## In2Ag7Gd3 in No. 139
r2SCAN results
maximum local magnetic moment: 7.13 μB
Js: 0.33 T
absolute DOS spin polarization at EF: 3 %
lowest energy among non-FM spin configurations, referenced to FM: -12 meV per magnetic atom

## PuNi3-type GdFe3 in R-3m
PBE results
mass per unit volume: 8.76 g/cm3
E_hull (compound itself excluded from the hull): -2 meV/atom
E_coh: 4.67 eV per atom
total density of states (TDOS) at EF: 1.08 per eV per atom

## VCrFe2O6 in No. 146
r2SCAN results
formation energy: -2.1 eV per atom

## ZrFeH4 in Cmc21
r2SCAN results
average volume per atom: 7 Å³/atom

## Pb2O(OH)I in C2/m
r2SCAN+rVV10 results
average volume per atom: 25 Å³/atom

## Ni3Li5O8 in No. 8
r2SCANh results
maximum local magnetic moment: 1.56 μB
Js: 0.00 T
lowest energy among non-FM spin configurations, referenced to FM: -32 meV per magnetic atom

## Ta2Hf3Ge3C in No. 193
r2SCAN results
reflectivity at 58.4 nm (TDDFT): 17.7 %
reflectivity at 30.4 nm (TDDFT): 2.39 %
TDDFT absorption depth at 58.4 nm: 17.4 nm
TDDFT absorption depth at 30.4 nm: 7.8 nm

## MoS2Cl3 in No. 2
r2SCAN+U+rVV10 results
average volume per atom: 23 Å³/atom